DFT results

r²SCAN+U gives ScCrNbO6 (P-31c, trigonal) a computed band gap of 0.5 eV. r²SCAN+U predicts that Ag7CuF12 (P-1, triclinic) has a field gradient Vzz (Cu) of -19.9 ×10²¹ V/m², a field gradient's asymmetry (Cu) of 0.23, a quadrupole coupling size (Cu) of 106 MHz and a highest NQR line (Cu) of 53.3 MHz. r²SCAN+rVV10 predicts that KGdTe4 (P4/nbm, tetragonal) has a mean Bader basin volume (K) of 22.2 Å³, a mean Bader basin volume (Gd) of 18.6 Å³ and a mean Bader basin volume (Te) of 40.5 Å³. r2SCAN meta-GGA predicts that SrIrInGa (R3m, rhombohedral) has a nearest neighbours (Ir–Ga) of 2.56 Å, a nearest neighbours (Ir–In) of 2.77 Å and a nearest neighbours (Sr–Ga) of 3.28 Å. r²SCAN+rVV10 gives Rb2MgZnP2 (Ibam, orthorhombic) a nearest neighbours (Zn–P) of 2.53 Å, a nearest neighbours (Mg–P) of 2.61 Å and a nearest neighbours (Rb–P) of 3.30 Å. r²SCAN+rVV10 gives C18H32Cl2N12O4Zn (P-1, triclinic) a mean Bader basin volume (Zn) of 9.4 Å³, a mean Bader basin volume (C) of 10.5 Å³, a mean Bader basin volume (O) of 19.3 Å³, a mean Bader basin volume (N) of 13.6 Å³, a mean Bader basin volume (H) of 4.5 Å³ and a mean Bader basin volume (Cl) of 33.7 Å³. r2SCAN meta-GGA predicts that Sc3CNS (P-3m1, trigonal) has a bulk modulus of 148 GPa. r²SCAN+rVV10 gives C19H12ClF3O3 (P-1, triclinic) an electrons per atom (filled shells, Cl 3p) of 5.1, a band centre from the valence band top (filled shells, Cl 3p) of -3.30 eV, an electrons per atom (filled shells, F 2p) of 5.1 and a band centre from the valence band top (filled shells, F 2p) of -6.49 eV. r2SCAN meta-GGA gives YMgCu2Si2 (P-3m1, trigonal) an interband ε2 (3 eV) of 16 and an interband ε2 (5 eV) of 9.2. r2SCAN meta-GGA predicts that Sr2CuAu4Al3 (P-4m2, tetragonal) has a width of hyperbolic range of 0.00 eV and a mean interband ε2 from 800 to 2500 nm of 42. r2SCAN meta-GGA gives diopside (CaMgSi2O6) a mean Bader basin volume (Ca) of 11.6 Å³, a mean Bader basin volume (Mg) of 4.5 Å³, a mean Bader basin volume (Si) of 2.8 Å³ and a mean Bader basin volume (O) of 14.7 Å³. r²SCAN+U gives Fe3SnV2(PO4)6 (P1, triclinic) a computed band gap of 0.0 eV. r²SCAN with spin–orbit coupling predicts that Ba2As2Te5 (P2_1, monoclinic) has a valence spin splitting of 18 meV, a conduction spin splitting of 0.00 meV and a conduction spin splitting coefficient α of 0.11 eV Å. r2SCAN meta-GGA gives CaIrSn3 (I4mm, tetragonal) a resistivity times mean free path along worst axis of 28.7 ×10⁻¹⁶ Ω m². r²SCAN shifted to the HSE06 gap predicts that TiVRhIn (F-43m) has a direct absorption at 589 nm of 16 per μm and an efficiency of an ideal solar cell 0.5 μm thick by direct absorption of 15.1 %. r²SCAN+rVV10 shifted to the HSE06 gap predicts that C4H6ClN3Zn (P2_1/c, monoclinic) has a refractive index at 589 nm (at 38° from a) of 1.64, a refractive index at 589 nm (along b) of 1.67 and a refractive index at 589 nm (at 47° from c) of 1.75. r2SCAN meta-GGA predicts that BaMgSiO4 (P6_3, hexagonal) has an electron density of states mass of 0.48 m_e, an effective density of conduction states at 300 K of 8.3e+18 per cm³, a distance to the next conduction band of 1.20 eV, a hole mass of 16 m_e, a hole density of states mass of 18 m_e and an effective density of valence states at 300 K of 1.9e+21 per cm³. r²SCAN+U predicts that CsKPuF6 (P-31c, trigonal) has a sizes of spin moments (with spin-orbit coupling, Pu) of 3.36 μB and a net spin moment (with spin-orbit coupling) of 3.86 μB per formula unit. r2SCAN meta-GGA gives Y2CuS4 (P21/c) a nearest neighbours (S–S) of 2.11 Å, a nearest neighbours (Cu–S) of 2.23 Å and a nearest neighbours (Y–S) of 2.72 Å. r²SCAN+rVV10 predicts that CsIn2ZrCl8 (P-1, triclinic) has a field gradient Vzz (Cs) of -3.83 ×10²¹ V/m², a field gradient's asymmetry (Cs) of 0.89, a quadrupole coupling size (Cs) of 0.318 MHz, a highest NQR line (Cs) of 0.062 MHz, a field gradient Vzz (In) of -15.8 ×10²¹ V/m² and a field gradient's asymmetry (In) of 0.23. r²SCAN+U+rVV10 gives Cs3Tl3CrBr8 (C2/m) a sizes of spin moments (with spin-orbit coupling, Cr) of 3.62 μB and a net spin moment (with spin-orbit coupling) of 4.00 μB per formula unit. r2SCAN meta-GGA gives Ag2TeO4 (Fddd, orthorhombic) an electrons per atom (filled shells, O 2p) of 5.0 and a band centre from the Fermi level (filled shells, O 2p) of -3.77 eV. r²SCAN+U predicts that triclinic FeVO4 (P-1, triclinic) has a nearest neighbours (V–O) of 1.65 Å and a nearest neighbours (Fe–O) of 1.87 Å. r2SCAN meta-GGA predicts that CrRuIr2 (Pmm2, orthorhombic) has a bulk modulus of 291 GPa.